1. clean TiN(100) surface, reaction CH3O3S* → CH3O2S* + O* at a full inhibitor layer of methanesulfonic acid (bound by MeSO3H → CH3SO3* + ½ H2; 5.6 per nm²), 1.78 nm² of surface per supercell: r2SCAN+rVV10 Bader charge of the reacting Ti atom at the transition state 2.01 e, Bader charge of the reacting S atom at the transition state 2.27 e, Bader charge of the reacting O atom at the transition state -0.89 e